DFT results

ZB AsGa, arsenic-site boron, charge state -2, free-carrier scattering neglected, defect concentration 1 × 10²⁰ cm⁻³ by r2SCAN + T-matrix and Boltzmann transport (remark: this method missed its lab check on dopants that give free carriers) → phonon thermal conductivity at room temperature with the defect's mass mismatch but unchanged force constants 35.9 W/(m·K)
Mn solute at the Σ9 (114)[1-10] STGB in fcc Cu, 0.92 at/nm² of solute by DFT-PBEsol (remark: the same calculation in r2SCAN missed its lab check; a lower structure may exist) → minimum segregation energy over all sites, relative to the most stable bulk Cu site (negative if bound) -0.19 eV
the 180° domain wall on (11-20) in wurtzite CuI, the armchair inversion boundary, at -3% biaxial strain across the polar axis by r2SCAN+rVV10 (remark: not checked against measurements; a lower form on the path isn't counted) → DW energy -17.7 mJ/m²
Ag at the (10-12)[1-210] symmetric tilt boundary in hexagonal close-packed Ru, dopant on Ru site, 1.46 dopant atoms/nm² by LAK + Landauer transport (remark: the same calculation in r2SCAN missed its lab check on pure metals' clean boundaries; may not be converged) → impurity-induced excess boundary resistance (resistance × area) 0.005 fΩ m², resistance–area product (RA) 0.555 fΩ m², 1 − T̄ (T̄ = mean electron transmission probability) 49.2 %, Landauer conductance per unit area 0.8876 ×10¹⁵ S/m²